Computed values

1. free-standing (110) slab of monoclinic (P21/c) HfO2 with 8 cation layers, under -1.5% biaxial strain, clean surfaces: r²SCAN+rVV10 (remark: this method missed its lab check) interlayer relaxation between cation layers 1 and 2 relative to the bulk (numbered from the surface, averaged over both faces) -15.7 %, interlayer relaxation between cation layers 2 and 3 relative to the bulk (numbered from the surface, averaged over both faces) 7.3 %, interlayer relaxation between cation layers 3 and 4 relative to the bulk (numbered from the surface, averaged over both faces) -4.9 %, interlayer relaxation between cation layers 4 and 5 relative to the bulk (numbered from the surface, averaged over both faces) 2.8 %
2. free-standing (100) slab of polar orthorhombic (Pca21) ZrO2 with 6 cation layers, polar along c, peroxide formed by adding 2 O to each face of the 26 Å² cell: r²SCAN+rVV10 (remark: not checked against measurements) interlayer relaxation between cation layers 1 and 2 relative to the bulk (numbered from the surface, averaged over both faces) 0.2 %, interlayer relaxation between cation layers 2 and 3 relative to the bulk (numbered from the surface, averaged over both faces) 0.7 %, interlayer relaxation between cation layers 3 and 4 relative to the bulk (numbered from the surface, averaged over both faces) 0.5 %